First-principles data

* Si monovacancy on C11b WSi2(101) with Si termination, ideal cut, lowest-energy termination: PBEsol + transition-state theory with r2SCAN vibrations (remark: the same calculation in r2SCAN missed its lab check on pure metals' adatoms; this ideal face wouldn't be stable in equilibrium) log10 of the surface-defect hopping diffusivity in cm²/s at 300 °C, parallel to [010] -11.7